First-principles data

Crystal; Functional; Remark; Result
ZnGa2O4(111) (Fd-3m)/MgMoN2(0001) (P63/mmc) stack; r²SCAN+rVV10; -; "W_sep 4.70 J/m2; closest atomic contact across the interface 2.02 Å; interfacial dipole -1.00 eV"
CaMg2N2(0001) (P-3m1)/AgGaTe2(101) (I-42d) stack; r²SCAN+rVV10; -; "W_sep 0.59 J/m2; closest atomic contact across the interface 2.15 Å; interfacial dipole -1.16 eV"
CuNbO3(110) (C2/m) with a Ti5Si4(100) (P41212) overlayer; r²SCAN+rVV10 with HSE06 band edges; this method failed a lab check: a barrier's change between two metals on one substrate; "Schottky barrier to the conduction band 0.43 eV; Schottky barrier to the valence band 1.81 eV"
La5Si3 deposited on Si(001), with H segregated at the interface; r²SCAN with HSE06 band edges; this method failed its lab check; "Schottky barrier to the conduction band 0.21 eV; Schottky barrier to the valence band 0.91 eV"